First-principles data

HfSiN2O [Cm] by MACE-MPA-0 (machine-learned potential) -> bulk elastic modulus 96 GPa